[ωB97X-D3(BJ)] the product complex of the gas-phase ligand exchange TiI4 + In(CH3)3 → Ti(CH3)I3 + In(CH3)2I, singlet: d(In–I) for the bond formed by the reaction = 2.81 Å, Mayer bond order of the new In–I bond made by the reaction = 0.54